Simulation summary

[HISS] near-interface O vacancy with both H and F added, for a-HfO₂ on a-SiO₂, 0.3 Å into the amorphous HfO2 from interface 1 (remark: one site in one model; the same calculation in HSE06 missed its lab check): thermodynamic charge-state transition energy (+2/0) measured from the valence band top of amorphous HfO₂ = 3.50 eV